Computed values

formula & symmetry & system & theory & result \\
\hline
Ba3RuN3 & P63/m & (0001) surface, 5.5 Å film & DFT (PBEsol) & surface energy 0.51 J/m^2 \\
barium fluorotitanate & R-3m, no. 166 & (11-20) facet, t_film = 3.7 Å & HSE06 hybrid DFT & ionization potential (IP) 10.49 eV \\